Computed values

monoclinic Lu<sub>2</sub>CaTe<sub>4</sub> (space group P2/m); r2SCAN+rVV10; elastic shear modulus 26 GPa; Young's modulus (Y) 64 GPa
tetragonal Ag<sub>2</sub>PrSi<sub>2</sub> (space group I4/mmm); r²SCAN; elastic shear modulus 61 GPa; Young's modulus (Y) 151 GPa
tetragonal Ga<sub>2</sub>Co<sub>5</sub>Fe (space group P4/mmm); r²SCAN; elastic shear modulus 97 GPa; Young's modulus (Y) 248 GPa
orthorhombic AlZn<sub>3</sub>Ti<sub>4</sub> (space group Pmmm); GGA-PBEsol; elastic shear modulus 48 GPa; Young's modulus (Y) 126 GPa
Ca6TiO8 (space group Fm-3m); r²SCAN; elastic shear modulus 78 GPa; Young's modulus (Y) 190 GPa
hexagonal AlTi<sub>2</sub>N (space group P6<sub>3</sub>/mmc); r²SCAN; elastic shear modulus 130 GPa; Young's modulus (Y) 310 GPa [lab value: shear modulus = 120 GPa (211 MAX phase), Young's modulus = 285 GPa (211 MAX phase)]
monoclinic Sn<sub>2</sub>SiSe<sub>6</sub> (space group C2/c); r2SCAN+rVV10; elastic shear modulus 10 GPa; Young's modulus (Y) 25 GPa
tetragonal W<sub>3</sub>P (space group I-42m); GGA-PBEsol; elastic shear modulus 118 GPa; Young's modulus (Y) 315 GPa